Simulation summary

With RPBE//r2SCAN+rVV10, we obtain for the ligand transfer F* + SiCl(CH3)3 → Cl* + SiF(CH3)3, which hands Cl to a top Mg atom (originally bonded to 5 F) on MgF2(110) (1.58 nm² cell) (remark: not checked against measurements; the ligand ends on another atom) an energy change of reaction, separated reactants to products after desorption of 0.18 eV and an E$_{des}$(product) of -0.40 eV.
Calculations on the reaction Al(hfac)(CH3)* → Al(hfac)* + CH3* on Al/Cu-terminated η2-CuAl(001) (axes b < c < a) (hfac: hexafluoroacetylacetonate) with rev-vdW-DF2 (remark: this method puts whole depositions too far uphill) yield a ΔE of reaction with adsorbates at infinite separation of 0.64 eV.
Calculations on the reaction Si-H + H2S → Si-SH + H2 of one molecule with one Si-H bond in a-Si:H with 10 at.% H (H$_{12}$Si$_{108}$ model) (at one 1.49 Å bond picked for a low transition state, with the attacked Si bonded to 1 H and 3 Si, and the leaving H to 1 Si) with rev-vdW-DF2 on r2SCAN+rVV10 geometries (remark: the same calculation in r2SCAN+rVV10 missed its lab check on reaction energies; a learned potential made the glass; some cells of the glass have a lower form) yield an E$_{products}$ − E$_{reactants}$ (free molecule and empty glass as reactants, byproduct removed to the gas phase) of -0.52 eV.
With r2SCAN on r2SCAN+rVV10 geometries, we obtain for the reaction La-O + H2O → La-OH + H-O of one molecule with one La-O bond in La$_2$Hf$_2$O$_7$ glass (at one 2.5 Å bond picked for a low product, with the attacked La bonded to 7 O, and the leaving O to 2 Hf and 1 La at angles of 105° and 108° to the bond) (remark: the same calculation in r2SCAN+rVV10 missed its lab check on reaction energies; a learned potential made the glass; other bonds change too; the search is unsure in glasses with a metal; the attacked bond doesn't fully break; the energy may include a settling of the glass) a ΔE$_r$ with respect to the isolated gas molecule and the empty glass host (exothermic if < 0) of -1.55 eV.